Simulation summary

FeB2 (P63/mmc), (10-10) surface, 9.6 Å film by rev-vdW-DF2 (remark: doubtful: it includes the strain energy of another functional's geometry) -> surface energy γ 2.73 J/m^2
TaHf2Se3Te3 (P3m1, no. 156), Ta_Hf× (next to 6 Te), 36-atom cell, from the pure elements by vdW-DF3-opt2 (remark: doubtful: it includes the strain energy of another functional's geometry) -> formation enthalpy 1.43 eV